DFT results

The (100) surface of Li3Mo15Se19 in P21/m was studied in r²SCAN, where its energy of hydrogen adsorption with the regularized-restored SCAN (r²SCAN) functional equals 0.13 eV.
Within HSE06, Ba$_{8}$La$_{15}$CrO$_{32}$ in R$\bar{3}$m, No. 166 is found to have an atomic volume of 19.9 Å3/atom.
Sr$_{3}$In$_{2}$UO$_{9}$ in P2$_{1}$/c, No. 14 was studied in HSE06, where its theoretical band gap equals 3.31 eV.
Sr$_{4}$HfO$_{6}$ in R$\bar{3}$c, No. 167 was studied in r²SCAN, where its theoretical band gap equals 4.33 eV.